crystal & symmetry & system & method & remark & surface energy [J/m2] \\
\hline
BiSnAu$_{2}$ & Pmmn & (001) slab, 7.8 Å slab & HISS & doubtful: it includes the strain energy of another functional's geometry & 0.4 \\
Rb2PdF6 & Fm-3m & (111) surface, 14.8 Å film & PBEsol & - & 0.1 \\